MgCdGe2AsP3 in P1 by r2SCAN+rVV10 => mass density 4.12 g/cm^3, ΔE vs. competing phases 9 meV/atom, E$_{coh}$ per atom 3.39 eV per atom
Al$_{2}$HfO$_{5}$ in #63 by HSEsol (remark: without LO-TO splitting) => highest phonon wavenumber at q = 0 (without LO–TO splitting) 880 cm-1
SnIrBr$_{5}$ in #19, NM calculation by r2SCAN meta-GGA => V/N 36.7 Å³ per atom
K$_{2}$HgCd$_{2}$Te$_{4}$ in #72, neutral Cd vacancy, Cd-rich growth conditions by r2SCAN meta-GGA => E$_{f}$ 1.49 eV